Calculated properties

| formula | symmetry | system | theory | result |
|---|---|---|---|---|
| Ta-Re compound Ta5Re3 | P4/mmm | - | OFR2 | N(E) within ~0.2 eV of EF 0.314 states/eV per atom |
| lead mercury selenide (PbHgSe2) | P3m1 | - | revTPSS | electron band mass 0.14 m₀ |
| Bi6O8S | R-3 | - | PBEsol | lattice parameter a 6.741 Å; c-axis lattice parameter 19.89 Å; volumetric mass density 8.997 g/cm³; avg. NN distance rNN 2.226 Å; minimum first-shell coordination distance d_min of Bi 2.150 Å |
| AgCa2CuLa2Pd2 | Cm | under 1 GPa | HSE12s+SOC | N(E) within ~0.2 eV of EF 0.572 states/eV per atom |